formula & symmetry & system & theory & remark & result & observed \\
\hline
niobium gallium carbide MAX phase & P6₃/mmc & Cl replacing C (Cl_C), 1 in every 8 substituted & DFT-LDA & doubtful: it includes the strain energy of another functional's geometry & substitution energy 3.24 eV & - \\
Hf2 Ni1 & I4/mcm & - & DFT (r2SCAN) & - & lattice constant a 6.375 Å; lattice constant c 5.234 Å & a = 6.405, c = 5.252 Å \\
Sr5Ge2Si & I4/mcm & - & DFT (r2SCAN) & - & lattice constant a 8.147 Å; lattice constant c 15.77 Å & - \\
TiSnS4 & P21/c & (001) surface, 9.1 Å film & DFT (r2SCAN) & - & surface energy -0.14 J/m2 & - \\
CoNiCu2 & R-3m & (11-20) surface, 4.9 Å film & DFT (PBEsol) & - & magnetic moment 0.55 μB/atom & - \\
Ag1 Cu4 Ir1 Ni1 & Cm & - & hybrid DFT (HSE06) & - & volume 12.9 Å³/atom & - \\
Ag7 Al1 & Fm3̄m & Sn replacing Al (Sn_Al), 1 in every 4 substituted & MS-PBEl & doubtful: it includes the strain energy of another functional's geometry & substitution energy 0.25 eV & - \\
Mg5 Sc3 & Cmmm & Mn replacing Sc (Mn_Sc) (14-fold site), 1 in every 12 substituted & DFT (r2SCAN) & - & density of states within about 0.4 eV of the Fermi level 0.756 states/eV per atom; spin polarisation near the Fermi level -2.31 %; largest spin moment on one atom 4.381 μB & - \\
Ru3Ge & P63/mmc & - & PET-OMAD-S (machine-learned potential) & - & bulk modulus 275 GPa & - \\
TiTa8 & I4/mmm & - & DFT (PBEsol) & - & bulk modulus 195 GPa & - \\
Hf3 O8 Zr1 & I4̄2m & Bi replacing Zr (Bi_Zr), 1 in every 5 substituted & optB86b-vdW & - & net spin moment of the cell 0.989 μB; largest spin moment on one atom 0.160 μB & - \\
Li2MoOF5 & Cm & neutral F vacancy (site 2 of 3), 27-atom cell & DFT-LDA & - & net spin moment of the cell 4 μB; largest spin moment on one atom 1.611 μB & - \\
Ni1 Sc3 Zn2 (110) & P4/mmm & t_film = 9.1 Å & DFT-LDA & - & density of states within about 0.2 eV of the Fermi level 0.922 states/eV per atom & - \\
Sc3HfPd4 & R-3m & (11-20) surface, 6.9 Å film & DFT (r2SCAN) & - & mean distance to the nearest neighbour 2.736 Å; distance between the film's outermost nuclei 4.783 Å; shortest distance between two atoms 2.658 Å & - \\
Cd1 Ge1 O4 Zn1 & Cm & N replacing O (N_O) (site 4 of 8), dopant: N, 4.17% & DFT (PBEsol) & - & net spin moment of the cell 1 μB; largest spin moment on one atom 0.424 μB & - \\
Br1 F3 Pd1 Rb2 (110) & Amm2 & t_film = 3.6 Å & DFT (PBEsol) & doubtful: the cells may differ in a second way, such as a distortion that only some of them made, so their differences needn't come from the stated change & electron affinity 3.03 eV & - \\